Formula, Symmetry, Method, Computed bandgap [eV]
tetragonal Ti6RuCu3, P4/mmm, r2SCAN+rVV10, 0.00
monoclinic LuYTa2O8, C2, DFT-HSE06, 5.71